Crystal & Symmetry & Functional & Remark & Result \\
\hline
B2 InLa & - & r²SCAN & - & E_form -0.6 eV/atom \\
BiIn₂Au₂ & P3m1 & PET-OMAD-S (machine-learned potential) & - & min. optical phonon freq. at Γ (imag. as negative) 50.93 cm⁻¹ \\
ZrAu₃NaTe₄ & Ima2 & Hartree-Fock & doubtful: it includes the strain energy of another functional's geometry & relative energy vs. P4̄3m ordering 164.9 meV atom⁻¹ \\
Zn₂TlKP₂ & P3̄m1 & r²SCAN & - & cell length a 4.037 Å; unit cell dimension c 10.18 Å; theoretical density 5.041 g/cm3; avg. NN distance rNN 2.694 Å \\